DFT results

| compound | case | functional | remark | ¹⁷O quadrupole coupling constant (C_Q) [MHz] |
|---|---|---|---|---|
| amorphous InGaZnO4 | O atom (bonded to 3 In and 1 Zn at 1.91 to 2.27 Å), defect-free quenched configuration #4 | HSE06 on r2SCAN geometries | such values missed their lab check; a learned potential made the glass | 2.47 |